DFT results

DFT-PBE run on Ge2BiSb3Te8 [P1], Ga substituting for Ge (site 2 of 2), 1 in 4 finished: unit cell dimension a = 4.461 Å, lattice constant b = 7.547 Å, unit-cell edge length c = 13.32 Å, ⟨d⟩ from the doped site to its 6 NNs = 3.007 Å, change in average atomic volume = 0.488 %
DFT-PBE run on monoclinic HfO2 [P21/c], (010) surface, 10.3 Å film (remark: doubtful: it includes the strain energy of another functional's geometry) finished: surface formation energy = 2.5 J/m^2
SevenNet-0 (machine-learned potential) run on CdSiP2 (cadmium silicon phosphide) [R3m, #160] finished: formation energy = -0.1 eV/atom; vs experiment: CdSiP2 (I-42d): formation enthalpy = -108.8 kJ/mol
DFT (LDA) run on Ge2SiN4 [P21/m, #11] finished: mean atomic volume = 12 Å3/atom
DFT-r2SCAN run on In2ScYN4 [Pm, #6], C_N center (site 5 of 8), 6.25% C doping finished: total spin magnetic moment of the cell = 1 μB, highest spin magnetic moment among all atomic sites = 0.264 μB
r²SCAN+D4 run on BiSbTe3 [P-1], neutral Te vacancy (next to 3 Bi and 3 Sb), 30-atom cell, from the pure elements (remark: doubtful: it includes the strain energy of another functional's geometry) finished: formation energy = 1.8 eV
DFT-PBEsol run on NaCl-type tin arsenide, (001) facet, thickness t = 8.6 Å (remark: doubtful) finished: surface formation energy = 0.5 J/m^2
PET-OMat-S (machine-learned potential) run on ordered Mg0.5Zn0.5Ag3 [P4/mmm, #123], Cd_Mg center, on 1 of 4 sublattice sites finished: substitutional energy = 0.5 eV
DFT (LDA) run on HgGeO3 [R32], N substituting for O (2-fold site), 1 in 18 finished: density of electronic states g(E) within roughly 0.4 eV on either side of the Fermi level = 0.162 states/eV per atom
DFT-r2SCAN run on ordered SnSe0.2Te0.8 [R-3m, #166], (11-20) facet, thickness t = 4.4 Å finished: ionization potential = 4.7 eV
SevenNet-l3i5 (machine-learned potential) run on ZnMg5O6 [C2/m, #12], (100) facet, thickness t = 19.0 Å finished: surface formation energy = 0.8 J/m^2
DFT-PBE run on MoNb [Cmmm, #65] finished: unit cell dimension a = 3.225 Å, lattice constant b = 4.595 Å, unit-cell edge length c = 4.520 Å, calculated density = 9.364 g/cm³, average nearest-neighbor distance = 2.776 Å, smallest interatomic separation = 2.776 Å
DFT (LDA) run on VWS2Se2 [P3m1, #156], Sb_W center, on 1 of 4 sublattice sites finished: density of electronic states g(E) within roughly 0.4 eV on either side of the Fermi level = 0.527 states/eV per atom, spin polarisation of the electronic states near the Fermi level = -9.63 %, total spin magnetic moment of the cell = 1.932 μB, highest spin magnetic moment among all atomic sites = 0.491 μB
DFT (LDA) run on Zr3WTiC5 [R3m] finished: density of electronic states g(E) within roughly 0.4 eV on either side of the Fermi level = 0.255 states/eV per atom
DFT-HSE06 run on VTaO4 [Cmmm, #65], Cl_O center (next to 1 Ta and 2 V), 6.25% Cl doping finished: total spin magnetic moment of the cell = 8.98 μB, highest spin magnetic moment among all atomic sites = 1.638 μB
PW91 run on ZrTe2 (zirconium ditelluride) [P-3m1, #164] finished: density of electronic states g(E) within roughly 0.2 eV on either side of the Fermi level = 0.328 states/eV per atom, mean Fermi velocity ⟨vF⟩ = 5.476 10⁵ m/s
DFT-PBEsol run on Al2InAs2Sb [Imm2, #44] finished: formation energy = -0.3 eV/atom
LAK run on SnSi13 [R3, #146], Co_Si center (site 4 of 5), on 1 of 26 sublattice sites (remark: doubtful: it includes the strain energy of another functional's geometry) finished: substitutional energy = 2.4 eV
DFT-PBE run on ordered GaP0.5Sb0.5 [R3m, #160] finished: formation energy = -0.2 eV/atom
PBE+D3 run on B1 lithium chloride, (001) facet, thickness t = 7.7 Å finished: ionization potential = 6.9 eV
WC run on HfZrN2 [P4/mmm], (110) surface, 11.4 Å film (remark: doubtful: it includes the strain energy of another functional's geometry) finished: surface formation energy = 1.7 J/m^2
DFT-PBE run on LaSi2TaO8 [I-4m2, #119], (100) facet, thickness t = 3.4 Å finished: electron affinity (EA) = 5.0 eV
DFT-PBEsol run on Al2Ga3InP6 [Pmm2, #25] finished: unit cell dimension a = 3.902 Å, lattice constant b = 11.71 Å, unit-cell edge length c = 5.523 Å
DFT-PBE run on Si2CGe [P3m1, #156], neutral O_i center, supercell size: 32 atoms finished: maximum atomic displacement in the host lattice = 0.521 Å
DFT-PBEsol run on NiAl (nickel monoaluminide) [R-3m, #166], (10-10) facet, thickness t = 5.5 Å finished: density of electronic states g(E) within roughly 0.2 eV on either side of the Fermi level = 0.733 states/eV per atom
SevenNet-0 (machine-learned potential) run on rock-salt manganese(II) oxide [Fm-3m, #225], (001) facet, thickness t = 6.5 Å (remark: not the ground state) finished: surface formation energy = 0.6 J/m^2
DFT-PBE run on ordered CdTe0.5Se0.5 [P-4m2, #115] finished: mean atomic volume = 33 Å3/atom
PBE+D3(BJ) run on ordered MoS1.25Se0.75 [P3m1, #156], neutral v_Se center (site 1 of 3), 36-atom cell, chemical potentials of the pure elements finished: formation energy = 2.7 eV
DFT (LDA) run on BiSbS3 [R3m] finished: mean atomic volume = 24 Å3/atom
DFT-PBE run on GeSb2Se2Te2 [R3m, #160], freestanding sheet, 2L (remark: doubtful) finished: ionization potential = 5.6 eV
DFT-PBE run on ilmenite-type ZnTiO3 [R-3], neutral Li interstitial, 40-atom cell, from the pure elements (remark: doubtful: it includes the strain energy of another functional's geometry) finished: formation energy = 0.0 eV
vdW-DF-cx run on Hf3SSe2Te3 [Cm, #8], freestanding sheet, 1-layer (remark: doubtful) finished: work function Φ = 4.8 eV